DFT results

[DFT-LDA] Ge-doped antipolar o-Hf0.5Zr0.5O2 (Pbca) with Ge on 3.12% of cation sites and 3.12% of O sites vacant without charge compensation, stress-free, one quasi-random Zr16Hf15GeO62 cell (remark: not checked against measurements): shortest edge of the pseudocubic cell = 4.957 Å, middle edge of the pseudocubic cell = 5.027 Å, longest edge of the pseudocubic cell = 5.194 Å
[GGA-PBEsol] non-polar orthorhombic (Pbcn) HfO2 with Ti on 3.12% of the cation sites, stress-free, one quasi-random Hf31TiO64 cell (remark: not checked against measurements): shortest edge of the pseudocubic cell = 4.895 Å, middle edge of the pseudocubic cell = 5.189 Å, longest edge of the pseudocubic cell = 5.708 Å
[GGA-PBEsol] tetragonal HfO2 in P42/nmc with Gd at 12.5% and Ti at 6.25% of the cation sites and O vacancies at 3.12% of the O sites for charge neutrality, stress-free, one quasi-random Hf26Gd4Ti2O62 cell (remark: not checked against measurements; the tetragonal cell is distorted, and is tetragonal only on average; nearer to cubic than to tetragonal): shortest edge of the pseudocubic cell = 5.101 Å, middle edge of the pseudocubic cell = 5.110 Å, longest edge of the pseudocubic cell = 5.126 Å
[GGA-PBEsol] La-doped, O-deficient tetragonal HfO2 (P42/nmc) with La on 18.8% of cation sites and compensating vacancies on 4.69% of O sites, stress-free, one quasi-random Hf26La6O61 cell (remark: not checked against measurements; the tetragonal cell is distorted, and is tetragonal only on average): shortest edge of the pseudocubic cell = 5.157 Å, middle edge of the pseudocubic cell = 5.173 Å, longest edge of the pseudocubic cell = 5.217 Å
[r²SCAN+rVV10] Al-doped antipolar orthorhombic Pbca Hf0.5Zr0.5O2 with 6.25% Al on the cation sites and 1.56% charge-compensating O vacancies on the O sites, clamped to the polar phase's (111) plane at -1% biaxial strain, in its own lowest orientation, one quasi-random Hf15Zr15Al2O63 cell (remark: not checked against measurements): shortest edge of the pseudocubic cell = 4.978 Å, middle edge of the pseudocubic cell = 5.032 Å, longest edge of the pseudocubic cell = 5.199 Å
[DFT-LDA] monoclinic (P21/c) ZrO2 with Ti on 6.25% of the cation sites, clamped to the polar phase's (001) plane at -2% biaxial strain, in its own lowest orientation, one quasi-random Zr30Ti2O64 cell (remark: not checked against measurements): shortest edge of the pseudocubic cell = 4.895 Å, middle edge of the pseudocubic cell = 5.097 Å, longest edge of the pseudocubic cell = 5.302 Å
[r²SCAN+rVV10] Ca-doped, O-deficient tetragonal ZrO2 (P42/nmc) with Ca on 3.12% of cation sites and compensating vacancies on 1.56% of O sites, clamped to the polar phase's (001) plane at -3% biaxial strain, in its own lowest orientation, one quasi-random Zr31CaO63 cell (remark: not checked against measurements): shortest edge of the pseudocubic cell = 4.913 Å, middle edge of the pseudocubic cell = 5.115 Å, longest edge of the pseudocubic cell = 5.237 Å
[GGA-PBEsol] monoclinic (P21/c) Hf0.5Zr0.5O2 with Sc on 6.25% of the cation sites, compensating vacancies on 1.56% of the O sites and uncompensated vacancies on 3.12% of the O sites, stress-free, one quasi-random Hf15Zr15Sc2O61 cell (remark: not checked against measurements): shortest edge of the pseudocubic cell = 5.113 Å, middle edge of the pseudocubic cell = 5.185 Å, longest edge of the pseudocubic cell = 5.265 Å
[r2SCAN meta-GGA] t-phase ZrO2 (space group P42/nmc) with 6.25 cation% Ge, clamped to the polar phase's (111) plane at +1% biaxial strain, in its own lowest orientation, one quasi-random Zr30Ge2O64 cell (remark: not checked against measurements): shortest edge of the pseudocubic cell = 5.086 Å, middle edge of the pseudocubic cell = 5.108 Å, longest edge of the pseudocubic cell = 5.253 Å
[r²SCAN+rVV10] Ga-doped antipolar orthorhombic Pbca Hf0.5Zr0.5O2 with 6.25% Ga on the cation sites and 1.56% charge-compensating O vacancies on the O sites, clamped to the polar phase's (001) plane at 0% biaxial strain, in its own lowest orientation, one quasi-random Hf15Zr15Ga2O63 cell (remark: not checked against measurements): shortest edge of the pseudocubic cell = 5.006 Å, middle edge of the pseudocubic cell = 5.027 Å, longest edge of the pseudocubic cell = 5.243 Å
[r²SCAN+rVV10] monoclinic ZrO2 (P21/c) with uncompensated O vacancies on 3.12% of O sites, clamped to the polar phase's (111) plane at +2% biaxial strain, in its own lowest orientation, Zr32O62 cell (remark: not checked against measurements): shortest edge of the pseudocubic cell = 4.966 Å, middle edge of the pseudocubic cell = 5.123 Å, longest edge of the pseudocubic cell = 5.341 Å
[GGA-PBEsol] magnesium-doped ZrO2, monoclinic P21/c polymorph, 3.12% cation-site substitution, 1.56% of O sites vacant as compensation, clamped to the polar phase's (111) plane at +1% biaxial strain, in its own lowest orientation, one quasi-random Zr31MgO63 cell (remark: not checked against measurements; the monoclinic phase is strongly distorted): shortest edge of the pseudocubic cell = 4.942 Å, middle edge of the pseudocubic cell = 5.100 Å, longest edge of the pseudocubic cell = 5.295 Å
[r²SCAN+rVV10] Sc-doped, O-deficient tetragonal ZrO2 (P42/nmc) with Sc on 18.8% of cation sites and compensating vacancies on 4.69% of O sites, stress-free, one quasi-random Zr26Sc6O61 cell (remark: not checked against measurements): shortest edge of the pseudocubic cell = 5.075 Å, middle edge of the pseudocubic cell = 5.077 Å, longest edge of the pseudocubic cell = 5.102 Å
[GGA-PBEsol] gallium-doped ZrO2, monoclinic P21/c polymorph, 6.25% cation-site substitution, 1.56% of O sites vacant as compensation, clamped to the polar phase's (001) plane at +1% biaxial strain, in its own lowest orientation, one quasi-random Zr30Ga2O63 cell (remark: not checked against measurements): shortest edge of the pseudocubic cell = 5.091 Å, middle edge of the pseudocubic cell = 5.175 Å, longest edge of the pseudocubic cell = 5.300 Å
[r²SCAN+rVV10] Ga-doped, O-deficient tetragonal ZrO2 (P42/nmc) with Ga on 12.5% of cation sites and compensating vacancies on 3.12% of O sites, clamped to the polar phase's (001) plane at -2% biaxial strain, in its own lowest orientation, one quasi-random Zr28Ga4O62 cell (remark: not checked against measurements; the tetragonal cell is distorted, and is tetragonal only on average): shortest edge of the pseudocubic cell = 4.942 Å, middle edge of the pseudocubic cell = 5.157 Å, longest edge of the pseudocubic cell = 5.171 Å
[GGA-PBEsol] Mg-doped, O-deficient tetragonal ZrO2 (P42/nmc) with Mg on 6.25% of cation sites and compensating vacancies on 3.12% of O sites, clamped to the polar phase's (111) plane at -2% biaxial strain, in its own lowest orientation, one quasi-random Zr30Mg2O62 cell (remark: not checked against measurements): shortest edge of the pseudocubic cell = 5.061 Å, middle edge of the pseudocubic cell = 5.070 Å, longest edge of the pseudocubic cell = 5.127 Å
[r²SCAN+rVV10] t-phase HfO2 (space group P42/nmc) with 6.25 cation% Ce, clamped to the polar phase's (001) plane at -3% biaxial strain, in its own lowest orientation, one quasi-random Hf30Ce2O64 cell (remark: not checked against measurements): shortest edge of the pseudocubic cell = 4.895 Å, middle edge of the pseudocubic cell = 5.094 Å, longest edge of the pseudocubic cell = 5.246 Å
[GGA-PBEsol] antipolar orthorhombic (Pbca) ZrO2 with Al on 6.25% of the cation sites and compensating vacancies on 1.56% of the O sites, clamped to the polar phase's (001) plane at -3% biaxial strain, in its own lowest orientation, one quasi-random Zr30Al2O63 cell (remark: not checked against measurements): shortest edge of the pseudocubic cell = 4.882 Å, middle edge of the pseudocubic cell = 5.083 Å, longest edge of the pseudocubic cell = 5.267 Å
[r2SCAN meta-GGA] non-polar orthorhombic HfO2 (space group Pbcn), clamped to the polar phase's (011) plane at +2% biaxial strain, in its own lowest orientation (remark: not checked against measurements): shortest edge of the pseudocubic cell = 4.830 Å, middle edge of the pseudocubic cell = 5.352 Å, longest edge of the pseudocubic cell = 5.639 Å
[GGA-PBEsol] Lu-doped, O-deficient tetragonal Hf0.5Zr0.5O2 (P42/nmc) with Lu on 6.25% of cation sites and compensating vacancies on 1.56% of O sites, clamped to the polar phase's (001) plane at 0% biaxial strain, in its own lowest orientation, one quasi-random Hf15Zr15Lu2O63 cell (remark: not checked against measurements; the tetragonal cell is distorted, and is tetragonal only on average): shortest edge of the pseudocubic cell = 5.045 Å, middle edge of the pseudocubic cell = 5.081 Å, longest edge of the pseudocubic cell = 5.248 Å
[GGA-PBEsol] Zn-doped, O-deficient tetragonal HfO2 (P42/nmc) with Zn on 9.38% of cation sites and compensating vacancies on 4.69% of O sites, stress-free, one quasi-random Hf29Zn3O61 cell (remark: not checked against measurements; the tetragonal cell is distorted, and is tetragonal only on average): shortest edge of the pseudocubic cell = 5.062 Å, middle edge of the pseudocubic cell = 5.073 Å, longest edge of the pseudocubic cell = 5.094 Å
[r²SCAN+rVV10] polar orthorhombic (Pca21) HfO2 with Ba on 3.12% of the cation sites and compensating vacancies on 1.56% of the O sites, clamped to the polar phase's (001) plane at -3% biaxial strain, in its own lowest orientation, one quasi-random Hf31BaO63 cell (remark: not checked against measurements): shortest edge of the pseudocubic cell = 4.869 Å, middle edge of the pseudocubic cell = 5.095 Å, longest edge of the pseudocubic cell = 5.306 Å
[r²SCAN+rVV10] non-polar orthorhombic (Pbcn) HfO2 with uncompensated vacancies on 3.12% of the O sites, clamped to the polar phase's (001) plane at 0% biaxial strain, in its own lowest orientation, Hf32O62 cell (remark: not checked against measurements): shortest edge of the pseudocubic cell = 5.015 Å, middle edge of the pseudocubic cell = 5.230 Å, longest edge of the pseudocubic cell = 5.585 Å
[r²SCAN+rVV10] Hf0.5Zr0.5O2 in the antipolar Pbca structure with a cation-site Ge doping level of 6.25%, clamped to the polar phase's (111) plane at -3% biaxial strain, in its own lowest orientation, one quasi-random Hf15Zr15Ge2O64 cell (remark: not checked against measurements): shortest edge of the pseudocubic cell = 4.955 Å, middle edge of the pseudocubic cell = 5.001 Å, longest edge of the pseudocubic cell = 5.179 Å